Computed values

| crystal | space group | system | functional | result |
|---|---|---|---|---|
| Ti3Al0.5Ga0.5 | P63/mmc, No. 194 | random substitutional alloy | r2SCAN meta-GGA | mean separation between nearest-neighbor titanium and aluminum atoms 2.84 Å; mean separation between nearest-neighbor titanium and gallium atoms 2.84 Å |
| (Sc0.65In0.35)2Si2O7 | C2/m, No. 12 | random substitutional alloy | r2SCAN meta-GGA | mean separation between nearest-neighbor scandium and oxygen atoms 2.13 Å; mean separation between nearest-neighbor indium and oxygen atoms 2.17 Å |
| La0.75Y0.25NbO4 | C2/c | random alloy | r2SCAN meta-GGA | mean separation between nearest-neighbor lanthanum and oxygen atoms 2.50 Å; mean separation between nearest-neighbor yttrium and oxygen atoms 2.40 Å |
| CaAlGa3O7 | C2/c, No. 15 | random substitutional alloy | r2SCAN meta-GGA | mean separation between nearest-neighbor aluminum and oxygen atoms 1.77 Å; mean separation between nearest-neighbor gallium and oxygen atoms 1.84 Å |